Simulation summary

Q: What does r2SCAN meta-GGA give for the (110) facet of Co2AlSi (Fm-3m, cubic) (5.9 Å thick film) (remark: doubtful)?
A: The E_surf is 1.98 J m-2.

Q: What does r2SCAN meta-GGA give for the (110) surface of Ni4Zn (I4/m) (11.7 Å film) (remark: doubtful)?
A: The E_surf is 2.63 J m-2.